[Meep, on r2SCAN with the gap of HSE06] rhombohedral FeBiO3 (No. 161), gap: HSE06, wavelength: 257, period: 100, width: 30, height: 150: polarization extinction ratio (PER) of the wire grid at 257 nm = 18.6 dB, wire-grid transmission for the passed polarisation at 257 nm = 55 %